Computed values

| compound | symmetry | system | functional | remark | charge-state transition level (2+/+) referenced to the VBM [eV] | charge-state transition level (2+/+) under the CBM [eV] | charge-state transition level (+/0) referenced to the VBM [eV] | charge-state transition level (+/0) under the CBM [eV] |
|---|---|---|---|---|---|---|---|---|
| Y3BiO7 | No. 2 | Bi_{Y}, on the 2i (0.46, 0.99, 0.25) site | HSE06 | further charges may be stable | 1.55 | 1.50 | 1.58 | 1.47 |